Simulation summary

- Ge3SeTe2 [Immm]: r²SCAN formation energy -0.03 eV/atom
- KRb4CuO2Se [P4/mmm]: PBEsol bulk modulus 24 GPa
- La4Rh4AgAu [C2/m]: r²SCAN formation energy -0.71 eV/atom
- MoN2 (molybdenum dinitride) [P63/mmc], P = 5 GPa: B3LYP computed smallest direct gap 2.112 eV